| Compound | Space group | Case | Theory | Remark | Result | observed |
|---|---|---|---|---|---|---|
| Y6As2Sb3Bi | P-1 | neutral bismuth antisite on the antimony site (site 1 of 2), 36-atom cell | DFT (LDA) | - | density of states N(E) averaged over approximately EF ± 0.4 eV 0.159 states/eV per atom | - |
| Ca4Ag2ZnGa(11-20) slab | R-3m | 12.8 Å film | HSEsol | doubtful: it includes the strain energy of another functional's geometry | E_surf 0.73 J/m² | - |
| SnS(001) slab | P4/nmm | 5.7 Å film | DFT (r2SCAN) | - | electron affinity (EA) 2.95 eV | SnS (Pnma): electron affinity = 3.65 eV (single crystal, 300 K, XPS and IPES) |
| Sc2Nb2Fe2Si3Ge | Cm | - | HISS+SOC | - | density of states N(E) averaged over approximately EF ± 0.4 eV 0.440 states/eV per atom | - |
| BaVS2O8 | R-3 | W substituting for V, 1 in 4 | DFT (r2SCAN) | - | energy of substitution 6.56 eV | - |
| ScAu | - | (110) slab, about 14 Å thick, with Mn for the outermost Sc | MS-PBEl | - | work function φ 4.03 eV | - |
| Zr2NbSi2(101) slab | P4/mbm | 11.4 Å film | r2SCAN+D3(BJ)-ATM | - | calculated Eg 0.00 eV | - |
| H6Cu3ZnO6Cl2 | P-3m1 | Ag substituting for Cu, 1 in 6 | HISS | - | calculated ε(lowest unoccupied) − ε(highest occupied) 3.110 eV; net spin magnetic moment per cell 6 Bohr magnetons; maximum local spin moment 0.798 Bohr magnetons | - |
| FePt2 | I41/amd | (001) surface, 11.5 Å film | DFT-PBEsol | - | ⟨dNN⟩ 2.673 Å; separation of the film's two opposite outermost atomic planes 9.595 Å; minimum atomic pair distance r_min 2.641 Å | - |
| Cd4SSe3 | Pmm2 | neutral vacancy on the cadmium sublattice (next to 2 S and 2 Se), 32-atom cell, from the pure elements | DFT (r2SCAN) | - | E_f 4.12 eV | - |
| chalcopyrite CdSnAs2 | - | - | DFT (r2SCAN) | doubtful: the k-mesh, or the interpolation on it, may be too coarse | unit-cell edge length a 6.200 Å; cell length c 11.86 Å | a = 6.092 Å (chalcopyrite, X-ray diffraction) |
| CsNaHgTe2 | I-4m2 | neutral Te-on-Hg antisite, 45-atom cell | DFT (r2SCAN) | - | mean outward NN displacement Δr around the defect 0.235 Å; maximum atomic displacement in the host lattice 0.464 Å | - |
| SrCaAg(110) slab | C2/m | 12.1 Å film | HISS | doubtful: it includes the strain energy of another functional's geometry | E_surf 0.56 J/m² | - |
| Ga2Al4As5Sb | R3 | - | r2SCAN0 | - | calculated largest spacing between adjacent energy levels near the Fermi level 2.373 eV; calculated ε(lowest unoccupied) − ε(highest occupied) 2.373 eV | - |
| Nb4WSe10 | Cm | neutral vacancy on the niobium sublattice (site 4 of 4), 45-atom cell | rVV10 | doubtful: it relaxed to a cell whose proportions differ from the given one's by over 8% | density of states N(E) averaged over approximately EF ± 0.4 eV 0.628 states/eV per atom | - |
| MgZn3Se4 | I-42m | cadmium incorporated on the zinc sublattice (site 1 of 2), 1 in 12 | DFT (r2SCAN) | - | unit-cell edge length a 5.762 Å; cell length c 11.55 Å; average bond length at the dopant site (4 nearest neighbors) 2.620 Å; volume change per atom 1.501 % | - |